DFT results

compound	symmetry	system	theory	remark	ΔE_sub [eV]
ordered Mg0.2Cd0.8Te	R3m, No. 160	Se substitutional on Te (site 5 of 5), 1 of 20 replaced	MACE-MPA-0 (machine-learned potential)	-	-0.34
LaSbP2	Cm, No. 8	Ca substitutional on La, 1 of 9 replaced	HSE06	doubtful: it includes the strain energy of another functional's geometry	1.71
Pd3S (palladium sulfide)	Cmcm, No. 63	Br substitutional on S, 1 of 8 replaced	HSE06	-	1.71
intermetallic Sc3VRu4	P4/mmm, No. 123	Hf substitutional on Sc (14-fold site), 1 of 12 replaced	PBEsol	-	-0.53
intermetallic Ir5Sn7	I4mm, No. 107	Co substitutional on Ir (9-fold site), 1 of 15 replaced	LDA	doubtful: it includes the strain energy of another functional's geometry	0.39
D88 Ti5Si3	-	Zn substitutional on Si, 1 of 18 replaced	PBEsol	-	2.01
intermetallic MgPtIn4	I4/mcm, No. 140	Ni substitutional on Pt, 1 of 4 replaced	MACE-MPA-0 (machine-learned potential)	-	1.27
Zr5Si3 (zirconium silicide)	Fmmm, No. 69	W substitutional on Zr (14-fold site), 1 of 20 replaced	TM	doubtful: it includes the strain energy of another functional's geometry	0.49